First-principles data

1. YSc2InN4 (space group Pmm2, #25), C-for-N substitution (C_N) (site 1 of 4), +2% biaxial strain in the (001) plane (indexed on the ordered cell), 6.25% C doping: DFT (LDA) calculated widest gap near the Fermi level 0.282 eV, calculated gap between filled and empty levels 0.000 eV
2. Ge2BiSbTe5 (space group Cm, #8): PW91 (remark: doubtful: it includes the strain energy of another functional's geometry) energy of mixing from Ge2Bi2Te5 and Ge2Sb2Te5 in the Cm structure 1.487 meV/atom
3. Ag (space group C2/m), neutral Ag vacancy (site 1 of 2), 27-atom cell, from the pure elements: DFT (LDA) (remark: doubtful: it includes the strain energy of another functional's geometry) formation energy 1.2 eV
4. Nb3AsP2 (space group Imm2): DFT-r2SCAN lattice constant a 3.373 Å, lattice constant b 10.14 Å, lattice constant c 11.54 Å
5. Ti5Nb (space group P6/mmm), neutral Nb-on-Ti antisite (11-fold site), 36-atom cell, Ti-rich: r2SCAN+SOC (remark: doubtful: it includes the strain energy of another functional's geometry) formation energy 0.0 eV
6. Hf3C2N (space group C2/m, #12): DFT-PBEsol formation energy -1.4 eV per atom
7. CoPdGeSi (space group P21), (001) surface, 4.7 Å film: DFT-PBEsol density of states within about 0.2 eV of the Fermi level 0.789 states/eV per atom
8. CaSn3Se2S2 (space group P4/mmm, #123): DFT-r2SCAN bulk modulus 56 GPa
9. Pt3Ga7 (space group Im-3m, #229), Ge-for-Ga substitution (Ge_Ga) (4-fold site), substituted fraction x = 1/28: RPBE density of states within about 0.4 eV of the Fermi level 0.219 states/eV per atom
10. GaAl2N3 (space group P-3m1, #164): DFT-PBEsol volume 9 Å³ per atom
11. ordered HfS0.5SeTe0.5 (space group P3m1, #156), neutral Se-on-S antisite (Se_S), calculated in a cell of 24 atoms: r2SCAN+D3(BJ) (remark: doubtful: the average over energy may be far from the value at the Fermi level itself, and can even change the other way) density of states within about 0.4 eV of the Fermi level 0.304 states/eV per atom
12. Pt2Si3C3Sn2 (space group P3m1, #156), neutral C vacancy (V_C) (next to 3 Si), calculated in a cell of 40 atoms: r2SCAN+SOC density of states within about 0.4 eV of the Fermi level 0.280 states/eV per atom